Computed values

With PET-MAD-S 1.6 (machine-learned potential), we obtain for K2NaGa3Te6 (C2/m) a θ_D from elastic constants of 168.0 K.
Calculations on Ti2CrZn (No. 123) with GGA-PBEsol yield a θ_D from elastic constants of 369.7 K.
With GGA-PBEsol, we obtain for CaNi2P4 (No. 70) a θ_D from elastic constants of 426.9 K.
With GGA-PBEsol, we obtain for Na3LaCl6 (No. 148) a θ_D from elastic constants of 200.6 K.
Calculations on TaTiWMo5 (No. 131) with MACE-MPA-0 (machine-learned potential) yield a θ_D from elastic constants of 388.7 K.
Calculations on La3Ni3Ge2 (No. 63) with GGA-PBEsol yield a θ_D from elastic constants of 187.1 K.
Calculations on VCr3 (Cmcm) with GGA-PBEsol yield a θ_D from elastic constants of 566.2 K.
Calculations on Ag2Pt3Cu3 (No. 166) with PET-OMat-S (machine-learned potential) yield a θ_D from elastic constants of 266.9 K.